Calculations on COTe in R3m (uniaxial strain ∥ [11$\bar{2}$0]: -1%) with r2SCAN+D3(BJ) yield an average volume per atom of 27.3 Å^3/atom.

With rVV10, we obtain for GeH2ClI in Pna21 (at 2 GPa) an average volume per atom of 20.3 Å^3/atom.

With DFT (r2SCAN), we obtain for C15 CaRh$_2$ an average volume per atom of 17.7 Å^3/atom.

With AM05, we obtain for Ag$_2$POF$_5$ in Imm2 an average volume per atom of 16.5 Å^3/atom.

Calculations on Mn2Co4AlSi in R-3m with DFT-PBEsol yield an average volume per atom of 10.9 Å^3/atom.

With DFT-PBEsol, we obtain for Pt3CuAl2 in P3m1 an average volume per atom of 14.3 Å^3/atom.

With DFT (LDA), we obtain for SrZrN$_2$ in R$\bar{3}$m an average volume per atom of 14.0 Å^3/atom.

Calculations on Ti$_2$Ta$_2$CoAl$_7$ in Imm2 (-1% (001) biaxial strain) with PET-OMat-S (machine-learned potential) yield an average volume per atom of 15.3 Å^3/atom.

With DFT-PBEsol, we obtain for Ce$_2$PdIn$_8$ in P4/mmm (uniaxial strain ∥ [100]: -1.5%) an average volume per atom of 23.5 Å^3/atom.

With HSE12s, we obtain for TaPd$_2$In in P4/mmm an average volume per atom of 17.2 Å^3/atom.

Calculations on C$_{10}$H$_6$Br$_2$AgAt$_4$N$_2$ in P$\bar{1}$ (under an applied pressure of 1 GPa) with rVV10 yield an average volume per atom of 17.6 Å^3/atom.

Calculations on Sr2Mg2ZnHg3Si4 in Cm (Cm order with 50% unlike pairs) with DFT (r2SCAN) yield an average volume per atom of 22.0 Å^3/atom.